First-principles data

Compound  Space group  System  Functional  Remark  Result
reaction CH₃C* + O* → CH₂C* + OH* on the Mo(321) surface  -  -  rev-vdW-DF2  -  breaking C-H bond distance at the TS 1.54 Å; H-O separation at the saddle point for the nascent bond 1.24 Å; magnitude of the TS imaginary frequency with the slab atoms held fixed 1416 cm-1; q_ads(TS), net Bader charge -1.88 e; zero-point energy correction to the forward activation energy -0.12 eV
fluorinated β-Ga2O3(010), with 2.9 terminal F and 8.7 bridging F per nm²  -  -  HSE06//r²SCAN+rVV10  the surface is metastable, as it has a lower form; a thin slab's edges, which may be those of its other face  valence band maximum relative to vacuum -9.82 eV; CBM vs. vacuum -5.24 eV
Al₀.₇₅Sc₀.₂₅N (wurtzite), O content 6.25% of anion sites, compensating cation vacancies 2.08% of cation sites  -  (0001) film, +1% epitaxial strain, one Al₃₅Sc₁₂N₄₅O₃ SQS supercell  r²SCAN+rVV10  not checked against measurements  longitudinal sound velocity v_33^D 9.17 km/s
LaOs4Sb12  Im-3  r2SCAN structure  PBEsol + Boltzmann transport with a constant relaxation time  the same calculation in r2SCAN missed its lab check on Hall coefficients for a constant mean free path  ordinary R_H (295 K, B → 0) 22.5 ×10⁻¹⁰ m³/C